DFT results

vapor-phase conversion of CuI and BH3 into CuH and BH2I by exchange of ligands by ωB97X-D3(BJ) → Cu-H distance (new bond in the first product) 1.49 Å, Cu-H Mayer bond order (new bond in the first product) 1.02, Hirshfeld charge on the Cu in the first product 0.20 e, B-I distance (new bond in the second product) 2.10 Å, B-I Mayer bond order (new bond in the second product) 1.36, Hirshfeld charge on the B in the second product 0.12 e
gaseous CuHF⁻, singlet, anion of: fluorohydridocopper by ωB97X-D3(BJ) → Cu-H distance 1.519 Å, Cu-F distance 1.855 Å, F-Cu-H angle 180 degrees
gaseous CuH(dmap), name: (1-dimethylamino-2-propoxo)hydridocopper by ωB97X-D3(BJ) → Cu-H distance (center to ligand) 1.518 Å, Cu-O distance 1.830 Å, Cu-N distance 2.047 Å, H-Cu-N angle 104 degrees, H-Cu-O angle 168 degrees, N-Cu-O angle 88 degrees
gaseous CuH2⁻, singlet, anion of: copper dihydride by ωB97X-D3(BJ) → Cu-H distance (center to ligand) 1.581 Å, H-Cu-H angle 180 degrees
gas-phase ligand exchange Cu(Me-amd) + BH3 → CuH + BH2N(C(CH3)(NCH3))(CH3), Me-amd: N,N'-dimethylacetamidinate by ωB97X-D3(BJ) → Cu-H distance (new bond in the first product) 1.49 Å, Cu-H Mayer bond order (new bond in the first product) 1.02, Hirshfeld charge on the Cu in the first product 0.20 e, B-N distance (new bond in the second product) 1.60 Å, B-N Mayer bond order (new bond in the second product) 1.62, Hirshfeld charge on the B in the second product 0.03 e